B2GP-PLYP-D3(BJ)//ωB97X-D3(BJ) run on the gas-phase dissociative ionization e⁻ + NbCl4(SMe) → NbCl4 + SMe⁺ (rearranged) + 2 e⁻ (remark: not checked against measurements) finished: thermochemical threshold energy at 0 K = 10.20 eV
DD-PBE0 on HSE06 geometries run on monoclinic HfO₂, niobium–nitrogen complex (Nb_Hf–Nᵢ), charge +1, spin 1/2, about C1 symmetry, nucleus: O with 1 Nb at 1.98 Å and 2 Hf at 2.10 to 2.14 Å, 2.9 Å from the atom with the most spin (remark: this charge is never the stable one; the sign means little, as η is near 1) finished: quadrupole coupling eQVzz/h of ¹⁷O = -2.28 MHz
DFT (PBEsol) run on β-Si₃N₄(10-10) surface terminated with 4.5 NH₂ and 4.5 NH per nm², band of the antisymmetric Si-N stretch of NH bonded to two Si (one mode per cell) at the reacting site after the step N-H* + SiMe3(NMe2) → N-SiMe3* + HNMe2, simulation cell of 1.3 nm² (remark: not checked against measurements; the product may have lower forms; rough, from few k-points) finished: infrared intensity (per cell, summed over both in-plane directions) = 21 km/mol
RPBE//r2SCAN+rVV10 run on H/InN(000-1), reaction H(g) + H* → H2(g) (abstraction by a radical) at a surface N atom, H on 3 of every 4 surface atoms, 1.30 nm² slab cell (remark: not checked against measurements) finished: adsorption energy before reaction (negative if bound) = 0.05 eV, reaction energy (from the separated reactants to the separated products) = -0.05 eV, reaction energy (from the separated reactants to the adsorbed products, before desorption) = -0.02 eV, desorption energy of the gaseous product = -0.03 eV
r2SCAN meta-GGA run on boundary diffusion of Pd in fcc Ir along the Σ11 (113)[1-10] symmetric tilt boundary (remark: this method missed its lab check) finished: segregation energy from its most stable site in bulk Ir (negative if bound) = -0.23 eV
DD-PBE0 on HSE06 geometries run on sapphire (Al₂O₃), hafnium–hafnium complex (Hf_Al–Hf_Al), charge 0, spin 1, about Ci symmetry, nucleus: Al with 6 O at 1.83 to 1.99 Å, 2.9 Å from the atom with the most spin, mean of 2 alike (remark: the ground state is unsure; the isotropic part lacks core polarization) finished: isotropic ²⁷Al hyperfine coupling a = 4.12 MHz, axial ²⁷Al hyperfine coupling b (A∥ = a + 2b) = 0.37 MHz
HSE06 hybrid DFT run on hexagonal GaN, platinum in an interstitial position, charge +3, spin 1/2, about C1 symmetry, nucleus: Ga with 4 N at 1.82 to 2.09 Å and 1 Pt at 2.40 Å, 2.4 Å from the atom with the most spin (remark: this charge is never the stable one; the isotropic part lacks core polarization) finished: principal ⁶⁹Ga hyperfine value (smallest in size) = -26.7 MHz, principal ⁶⁹Ga hyperfine value (middle in size) = -30.5 MHz, principal ⁶⁹Ga hyperfine value (largest in size) = -31.3 MHz
r2SCAN ΔSCF on r2SCAN+rVV10 geometries run on α-cristobalite SiO2(101) with 4.9 single silanols per nm², Se atom (in C5H14OSbSeSi; bonded to Si and Sb) of the adsorbed product of the step O-Sb(OEt)2* + Se(SiMe3)2 → O-Sb(OEt)(Se(SiMe3))* + SiMe3(OEt) (earlier: Sb(OEt)3 binds at O-H and loses OEt as EtOH), coverage 0.61 per nm² (remark: not checked against measurements; the product may have lower forms) finished: initial-state part of the Se 3d5/2 shift (relative to Se bonded to 2 Si in gaseous Se(SiMe3)2) = 0.83 eV
optB88-vdW//rev-vdW-DF2 run on adsorbed TaBr₅ on the silicon-terminated (10-12) surface of TaSi₂ already bearing 6.5 CH₃ per square nanometer, A = 1.53 nm² (remark: the same calculation in rev-vdW-DF2 missed its lab check on clean surfaces; the surface itself rearranges; an adsorbed state may be short-lived; the clean surface was searched harder than the layer; it binds differently on the clean surface) finished: change in adsorption energy from the clean surface (positive if weaker) = 1.09 eV
r2SCAN+rVV10 on rev-vdW-DF2 geometries run on bare Ni(111), ordered monolayer of the carboxylic acid C11H5F17O2 (R-COOH → RCOO* + ½ H2, R = 1H,1H,2H,2H-perfluorodecyl), 2.4 molecules per nm², 1 per cell (remark: not checked against measurements) finished: reaction energy per molecule (from the uncoated surface and the gas, negative if favourable) = -1.95 eV, work function of the uncoated surface = 5.02 eV
r2SCAN + harmonic transition-state theory run on intermetallic TiAl [P4/mmm], Clᵢ migration, along [001], where transport is fastest, 1 bar Cl₂ atmosphere, treated as an ideal dilute solution without compound formation (remark: not checked against measurements; run without spin, though r2SCAN would give the crystal moments) finished: log10 of the permeability in atoms/(m s) (100 °C) = -33.4, log10 of the permeability in atoms/(m s) (400 °C) = -10.4, log10 of the permeability in atoms/(m s) (800 °C) = 0.3
DFT-LDA run on beryllium- and silicon-codoped wurtzite AlN, with 8.33% and 8.33% of cation sites occupied, respectively, zero pressure, single Al₄₀Be₄Si₄N₄₈ SQS realization, lowest switching path found with all atoms free to move independently, 48 f.u. (remark: not checked against measurements) finished: switching barrier = 80.2 meV per formula unit
r2SCAN meta-GGA run on monoclinic ZrO2 [P21/c], Hf on Zr's site next to interstitial O, charge +2 (remark: such values missed their lab check) finished: initial-state O 1s binding-energy shift from the perfect crystal (one atom 1.2 Å from the defect's centre) = 3.52 eV, initial-state O 1s binding-energy shift from the perfect crystal (one atom 1.5 Å from the defect's centre) = 6.01 eV, initial-state O 1s binding-energy shift from the perfect crystal (one atom 1.7 Å from the defect's centre) = 0.30 eV, initial-state O 1s binding-energy shift from the perfect crystal (one atom 2.2 Å from the defect's centre) = 0.33 eV, initial-state O 1s binding-energy shift from the perfect crystal (mean over 2 atoms 2.5 Å from the defect's centre) = 0.39 eV, initial-state O 1s binding-energy shift from the perfect crystal (one atom 2.9 Å from the defect's centre) = 3.59 eV
r2SCAN+rVV10//rev-vdW-DF2 run on CH adsorbate on the silicon-terminated (10-12) face of NbSi₂ already covered by 3.9 additional silicon atoms per square nanometer, A = 1.53 nm² (remark: the same calculation in rev-vdW-DF2 missed its lab check on clean surfaces; the surface itself rearranges; an adsorbed state may be short-lived; the search may have missed a lower arrangement of the layer) finished: formation energy (against CH4(g) and H2(g)) = 1.02 eV, change in adsorption energy from the clean surface (positive if weaker) = 0.23 eV
HSE06 hybrid DFT run on an O vacancy in amorphous Sn-Zn oxide (Sn:Zn = 1:1), mean over 12 sites with 2 Sn + 1 Zn around the O site (remark: a learned potential made the glass; not checked against measurements; the RPA puts such levels lower in energy; some of its traps are shallow in r2SCAN, and may ionise in a larger cell) finished: transition level below conduction band (+2/0) = 0.21 eV, transition level below conduction band (+2/0, with both charges kept at one site) = 0.25 eV
DD-PBE0 on HSE06 geometries run on 4H-SiC, arsenic–scandium complex (As_Si–Sc_Si), 4H polytype, charge +1, spin 1/2, on the hexagonal site of Si and the quasi-cubic site of Si, about Cs symmetry, nucleus: Si with 4 C at 1.87 to 1.89 Å, 4.5 Å from the atom with the most spin, mean of 2 alike finished: net spin on the atom (in its Voronoi cell) = 0.011 electrons
HSE06 on r2SCAN geometries run on amorphous Ga2O3, O atom (bonded to 3 Ga; 2.62 Å from the defect) at an O vacancy (charge 0; the missing O was bonded to 3 Ga; nearest metals Ga at 1.4 Å, Ga at 1.8 Å, Ga at 2.2 Å, Ga at 2.8 Å and Ga at 3.0 Å) (remark: such values missed their lab check; a learned potential made the glass) finished: quadrupole coupling C_Q of ¹⁷O = 5.79 MHz
DFT-LDA run on polar Pca2₁ HfO₂ with cation-site fractions of 3.12% Y and 3.12% V, all stresses relaxed to zero, one SQS model Hf₃₀YVO₆₄, homogeneous (not domain-wall) switching with polar and spacer layers swapped (remark: not checked against measurements) finished: energy of the reversed state relative to the start, with the dopants left in place = -0.8 meV per formula unit, spontaneous polarization (half the charge switched along c) = 54.1 μC/cm²
HSE06-D3(BJ)//r2SCAN+rVV10 run on β-phase ZrF₄(-111), reaction ZrH3* + F* + H2(g) → ZrH4* + HF(g) at a top Zr atom (originally bonded to 6 F), cell area 1.80 nm² (remark: not checked against measurements) finished: reaction energy of the ligand's uptake = 1.31 eV
r2SCAN meta-GGA run on amorphous phase of In-Ga-Zn-O with 2:1:2 cation stoichiometry, O atom (bonded to 1 In and 3 Zn; 2.87 Å from the defect) at interstitial H (charge -1; as H on metal; nearest metals Ga at 1.7 Å, In at 1.8 Å, Zn at 3.0 Å, In at 3.0 Å and Zn at 3.1 Å) (remark: not checked against measurements; a learned potential made the glass; usually not the lowest form at this charge; includes a lasting rearrangement of the glass; without the cell's charged background, about 0.2 eV higher per unit of positive charge; with the core hole its sign may differ) finished: initial-state O 1s binding-energy shift (relative to its element's mean in the defect-free film) = 0.33 eV, initial-state O 1s binding-energy shift (relative to the same atom without the defect) = -0.09 eV
HISS run on zincblende GaAs [F-43m], tellurium–vacancy complex (Te_As–V_As), total spin moment of 0 μB in the +2 charge state and 1 μB in the +1 charge state (remark: one charge is never the lowest (negative U); other motions may carry the capture; such barriers missed their lab check, and real ones can be far lower) finished: Marcus capture barrier (electron capture at charge +2) = 0.06 eV
r2SCAN ΔSCF run on hafnium zirconium oxide (HfZrO₄) [Pc], aluminum–fluorine complex (Al_Hf–F_O), polar orthorhombic phase, Hf and Zr in alternate (001) planes, charge -2, on the O site with 2 Hf at 2.04 to 2.13 Å and 1 Zr at 2.17 Å, atom: Hf with 6 O at 2.01 to 2.25 Å and 1 F at 2.37 Å, 2.4 Å from the defect (remark: such values missed their lab check, which had only other elements; the frozen core may make Hf's shifts 10 to 20% too large; less sure, as charge may have moved towards the hole) finished: core-level Hf 4f binding-energy shift (relative to the perfect crystal) = -0.41 eV, final-state (screening) part of the Hf 4f shift (relative to the perfect crystal) = -0.40 eV
optB86b-vdW run on bilayer of H-MoSeTe (Se-Mo-Te from the bottom) in AbA AcA stacking, atomic planes listed from the bottom, A/B/C for anions and a/b/c for cations (remark: not checked against measurements) finished: electrostatic potential step (vacuum above minus below) = 1316.8 mV
r2SCAN meta-GGA run on zinc telluride (ZnTe) [F-43m], under uniaxial tension along [100], all other stress components relaxed (remark: past the first instability in r2SCAN) finished: shortest Zn-Te distance (among the unstrained crystal's neighbours, at the highest stress) = 2.96 Å, longest Zn-Te distance (among the unstrained crystal's neighbours, at the highest stress) = 2.96 Å
HSE06 on r2SCAN geometries run on a-InZnO (In:Zn = 2:1), O atom (bonded to 2 In and 2 Zn; 3.09 Å from the defect) at an O vacancy with one H 3.7 Å away (charge -1; as H on metal; the missing O was bonded to 1 In and 2 Zn; the metals nearest to the vacant site are Zn at 1.7 Å, In at 1.8 Å, Zn at 1.8 Å, Zn at 3.0 Å and In at 3.4 Å) (remark: such values missed their lab check; a learned potential made the glass; it may ionize in a larger cell; metals trap two of the electrons, and in HSE06 such forms are almost never as stable as charge +1) finished: quadrupole coupling C_Q of ¹⁷O = 4.62 MHz
rev-vdW-DF2 run on Ru(0001) with no preadsorbed species, band of the scissor of CH2 bonded to C and Zn (one mode per cell) at the reacting site after the step ZnEt2 → ZnEt* + Et*, simulation cell of 1.0 nm² (remark: not checked against measurements; the product may have lower forms) finished: infrared intensity (per cell, field normal to the surface) = 0.2 km/mol
HSE06 hybrid DFT run on hexagonal La2O3 [P-3m1], Hf on La's site next to a vacancy of O, charge -2, spin 3/2, on the O site with 4 La at a mean 2.39 Å, about C3v symmetry, nucleus: O with 4 La at 2.35 to 2.48 Å, 5.89 Å from the atom with the most spin (remark: the ground state is unsure) finished: net p spin on the atom (in its PAW sphere) = 0.003 electrons
a mean-field microkinetic model on rev-vdW-DF2 (worse than guessing on published processes) run on thermal ALD of W on W(110) from WCl6, then H2O, doses: 10 Pa for 2 s then 100 Pa for 10 s, with 5 s purges (remark: this model missed its lab check; saturation is unsure, as dense layers rebuild the surface; no growth of W, with solid WCl4 favoured; that may be false, as this functional puts deposition too far uphill) finished: net W growth per cycle (100 °C) = 0.00 atoms/nm²
r2SCAN meta-GGA run on Pd at the Σ5 (001) twist grain boundary in fcc Cu, substituting on the most compressed Cu site, one solute atom per 0.64 nm² (remark: this method missed its lab check) finished: segregation energy from a substitutional site in bulk Cu (negative if bound) = 0.05 eV
r2SCAN meta-GGA run on Ti_i in amorphous HfSiO₄, charge q = +3, average of all cells (remark: a learned potential made the glass) finished: Bader charge of Ti (at the start of migration) = 2.03 e, net spin moment (at the start of migration) = 1 μB, distance from Ti to its nearest atom (at the start of migration) = 1.91 Å, strain energy of the glass (at the start of migration) = 5.39 eV
TASK on r2SCAN geometries run on In-doped GaN (P63mc, 2.78% of Ga sites substituted, 1.2×10²¹ cm⁻³), non-SOC calculation, ordered array of neutral impurities, host at its undoped r2SCAN lattice constants (remark: not checked against measurements) finished: shift of the valence band edge on doping (aligned at the host's cores) = 0.020 eV, spectral weight kept by the valence band edge = 97 %, share of the valence band edge on In = 1.4 %, shift of the conduction band edge on doping (aligned at the host's cores) = -0.041 eV, spectral weight kept by the conduction band edge = 100 %, share of the conduction band edge on In = 2.1 %
r2SCAN meta-GGA run on intermetallic Al₃Sc [Pm-3m], vacancy-mediated cadmium diffusion, substituting for Al, as a complex with a vacant Al site finished: Bader charge of Cd (in the lowest state) = -0.89 e, magnetic moment of Cd (in the lowest state) = 0 μB, relaxation volume (in the lowest state) = 4.6 Å³, shortest Cd-Al distance (in the lowest state) = 2.85 Å, shortest Cd-Sc distance (in the lowest state) = 2.92 Å